DFT results

Task: estimate the r2SCAN result for Cr_{Cd} in rock salt CdS (space group Fm-3m, #225) (sublattice concentration 1/27) (remark: doubtful).
Answer: substitution energy -0.32 eV

Task: estimate the r2SCAN+SOC result for Ga_{Au} in tetragonal Au2In3Sb (space group P-4m2, #115) (sublattice concentration 1/8) (remark: doubtful: it includes the strain energy of another functional's geometry).
Answer: substitution energy 0.94 eV